Calculated properties

B5N3As2 (Imm2) | mBEEF (remark: doubtful) | 589 nm refractive index 2.771